Calculated properties

Formula  Symmetry  Case  Method  Remark  Result
Ge3 N8 Si1 Sn2  Imm2  Bi_Ge (4-fold site), sublattice concentration 1/6  LAK  doubtful  net spin magnetization integrated over the cell 0.250 Bohr magnetons; maximum site-projected spin moment 0.057 Bohr magnetons
luzonite Cu3AsS4  -  P_As, sublattice concentration 1/4  rMS-RPBEl  doubtful: the average over energy may be far from the value at the Fermi level itself, and can even change the other way  near-Fermi-level density of states (DOS, window half-width ≈ 0.4 eV) 0.153 states/eV per atom
Cl4 Gd2 S1  C2/c  V_Cl[0] (next to 2 Gd), 28-atom supercell  HISS  -  computed largest energy gap near the Fermi level 4.100 eV; computed electronic gap between occupied and empty levels 0.560 eV; net spin magnetization integrated over the cell 57 Bohr magnetons; maximum site-projected spin moment 7.146 Bohr magnetons
Al5 Co4 Ir1  Cmmm  -  PET-OMat-S (machine-learned potential)  -  K0 184 GPa